Calculated properties

With DFT-PBEsol, we obtain for wurtzite AlSb (space group P63mc) (+2.4% biaxial strain in the (0001) plane, other dimensions held) an energy relative to the unstrained cell of 13.11 meV/atom and a mean in-plane stress, positive in tension of 2.866 GPa.
Calculations on Co$_4$GeSi$_3$ (space group R3) (+1.5% shear strain between [0001] and [11-20]) with DFT-PBEsol yield an energy relative to the unstrained cell of 0.883 meV/atom and a shear stress of 1.732 GPa.
Calculations on Zn$_2$MgO$_3$ (space group P3m1) (-1.5% biaxial strain in the (10-10) plane) with rigid-ion Morse (force field) yield an energy relative to the unstrained cell of 2.255 meV/atom and a mean in-plane stress, positive in tension of -2.022 GPa.
With MEAM (force field), we obtain for Fe$_2$Mn (space group Fmmm) (-3% biaxial strain in the (001) plane) an energy relative to the unstrained cell of 23.74 meV/atom and a mean in-plane stress, positive in tension of -11.32 GPa.
With PET-OMat-S (machine-learned potential), we obtain for In3AlP2As2 (space group Cm) (-2% biaxial strain in the (001) plane) an energy relative to the unstrained cell of 6.798 meV/atom and a mean in-plane stress, positive in tension of -2.094 GPa.
With GFN1-xTB (tight binding), we obtain for Ga$_6$N$_5$P (space group Cm) (+2% biaxial strain in the (001) plane) an energy relative to the unstrained cell of 5.464 meV/atom and a mean in-plane stress, positive in tension of 2.940 GPa.
Calculations on a nanosheet of GeBi$_2$Te$_4$ (+1% uniaxial strain in its plane, at right angles to a shortest lattice vector, other dimensions held) with PET-OMAD-S (machine-learned potential) yield an energy relative to the unstrained cell of 0.381 meV/atom and a uniaxial stress, positive in tension of 0.545 N/m.
With DFT (r2SCAN), we obtain for AlInSc$_4$N$_6$ (space group C2/m) (+2% uniaxial strain along [001]) an energy relative to the unstrained cell of 5.087 meV/atom and a uniaxial stress, positive in tension of 7.219 GPa.
Calculations on SiGe (space group P3m1) (+1% uniaxial strain along [1-100], other dimensions held) with Tersoff (force field) yield an energy relative to the unstrained cell of 1.080 meV/atom and a uniaxial stress, positive in tension of 1.639 GPa.
Calculations on MnP-type NiSi (space group Pnma) (-1.6% biaxial strain in the (010) plane) with DFT-PBEsol (remark: doubtful) yield an energy relative to the unstrained cell of 3.249 meV/atom.
With PW91, we obtain for Ga$_6$P$_2$AsSb$_3$ (space group Pm) (-2.4% biaxial strain in the (001) plane) an energy relative to the unstrained cell of 12.45 meV/atom and a mean in-plane stress, positive in tension of -3.355 GPa.
With PET-OMAD-S (machine-learned potential), we obtain for Ruddlesden–Popper Ti$_3$La$_2$Na$_2$O$_{10}$ (+1.5% biaxial strain in the (001) plane) an energy relative to the unstrained cell of 4.078 meV/atom and a mean in-plane stress, positive in tension of 3.414 GPa.
With r²SCAN+rVV10, we obtain for rock salt sodium bromide (space group Fm$\bar{3}$m) (+2.4% biaxial strain in the (001) plane, other dimensions held) an energy relative to the unstrained cell of 3.993 meV/atom and a mean in-plane stress, positive in tension of 1.275 GPa.
Calculations on altaite (lead monotelluride) (+1% biaxial strain in the (001) plane, other dimensions held) with GFN1-xTB (tight binding) yield an energy relative to the unstrained cell of 5.656 meV/atom and a mean in-plane stress, positive in tension of 2.906 GPa.
Calculations on MgSiNSb (space group P3m1) (-1% uniaxial strain along [0001]) with DFT-PBEsol yield an energy relative to the unstrained cell of 0.699 meV/atom and a uniaxial stress, positive in tension of -1.138 GPa.
With PET-OMat-S (machine-learned potential), we obtain for NbV$_2$TiO$_8$ (space group Pm) (+6.75% shear strain between [010] and [100]) (remark: doubtful) an energy relative to the unstrained cell of 5.475 meV/atom and a shear stress of 1.465 GPa.